{"formula": "Cu2Rh3Al5", "sg": "P4/mmm", "xc": "r2SCAN", "intrinsic resistivity at 300 K [μΩ cm]": 8.3}